r2SCAN+rVV10 run on BeCdSSe (P3m1), (11-20) facet, 13.3 Å film finished: electron affinity = 3.47 eV
HSE12 run on Ga2AlAsSe3 (Cm), (010) facet, 7.7 Å film (remark: doubtful: the cells may differ in a second way, such as a distortion that only some of them made, so their differences needn't come from the stated change) finished: ionization energy = 6.71 eV
WC run on La2Ni3Si2 (C2/m) (remark: doubtful: it includes the strain energy of another functional's geometry) finished: formation energy = -0.61 eV per atom
SevenNet-l3i5 (machine-learned potential) run on AcScTeO6 (P312), neutral interstitial Li atom, 27-atom cell, from the pure elements finished: formation energy = -1.09 eV
PET-MAD-S 1.6 (machine-learned potential) run on In4Ga2As3Sb3 (Pm), neutral Ga-on-As antisite (site 2 of 3), 24-atom cell, from the pure elements finished: formation energy = 1.33 eV
r2SCAN run on Ta7Mo (C2/m), Hf substituting for Ta (next to 8 Ta), 1 in 28 finished: substitution energy = 0.47 eV
TASK run on Sc2Ti2Sn2N (I4/mmm) finished: density of states within about 0.2 eV of the Fermi level = 0.701 states/eV per atom
MS2 run on Ba2CaB2S6 (C2/m) (remark: doubtful: it includes the strain energy of another functional's geometry) finished: formation energy = -1.53 eV per atom
r2SCAN run on copper germanium sulfide (Fdd2), (010) facet, 5.6 Å film finished: mean distance to the nearest neighbour = 2.220 Å, distance between the film's outermost nuclei = 4.139 Å, shortest distance between two atoms = 2.178 Å
r2SCAN run on NbW3Mo2C3 (P3m1), neutral vacant Mo site (site 1 of 2), 36-atom cell, from the pure elements finished: formation energy = 3.71 eV
HSE06 run on Hg3Zn4Te7 (P1) finished: computed widest gap near the Fermi level = 1.023 eV, computed gap between filled and empty levels = 1.023 eV
optB86b-vdW run on IrSn2 (Fm-3m) finished: density of states within about 0.4 eV of the Fermi level = 0.451 states/eV per atom
PBEsol run on WMo3S4Te4 (Cm), neutral Te vacancy (site 1 of 4), 24-atom cell, from the pure elements (remark: doubtful: it includes the strain energy of another functional's geometry) finished: formation energy = 2.11 eV
PBEsol run on MoWNi8 (P2/m) finished: volume = 11.7 Å³ per atom
PBEsol run on BeZnS2 (Pna21) finished: volume = 16.5 Å³ per atom
GW (G0W0 from r2SCAN) run on Ag2Te3Mo3O16 (C2), neutral vacant O site (site 3 of 8), 24-atom cell (remark: doubtful) finished: computed widest gap near the Fermi level = 1.930 eV; vs observed: undoped Ag2Te3Mo3O16 (C2): band gap 2.85 eV
r2SCAN run on Ti2InAl (P4/mmm), (110) facet, 4.1 Å film finished: computed band gap = 0.00 eV
r2SCAN run on Pd3AgTe (P21/m), (010) facet, 7.1 Å film finished: work function = 4.78 eV
PBEsol run on V3Ir (Fm-3m), neutral V vacancy (next to 8 V), 32-atom cell finished: density of states within about 0.4 eV of the Fermi level = 0.785 states/eV per atom
rVV10 run on Ta4Ru (C2/m) finished: computed band gap = 0.00 eV
r2SCAN run on Al5GaN2As4 (Cm) finished: mean distance from Al to its nearest neighbour = 2.055 Å
HISS+SOC run on Th2N2S (P-3m1), (11-20) facet, 15.9 Å film finished: electron affinity = 1.70 eV
SevenNet-l3i5 (machine-learned potential) run on La2TaIr3Si4 (P-4m2), Nb replacing Ta, 1 in 4 finished: substitution energy = -0.17 eV
PBEsol run on Zr2Ti3Si4 (P21/c) (remark: without LO-TO splitting) finished: highest zone-center phonon = 450 cm⁻¹